{"compound": "a-InGaZnO4 model prepared by cooling at 270 K/ps", "system": "Zn atom (bonded to 5 O; 3.85 Å from the defect) at an O vacancy holding one H (charge +1; as H on metal; the missing O was bonded to 2 In and 1 Zn; nearest metals Zn at 1.9 Å, In at 2.1 Å, In at 2.3 Å, Ga at 3.2 Å and Ga at 3.3 Å)", "method": "LAK on r2SCAN geometries", "remark": "such values missed their lab check; a learned potential made the glass", "⁶⁷Zn NQCC (C_Q) [MHz]": 34.2}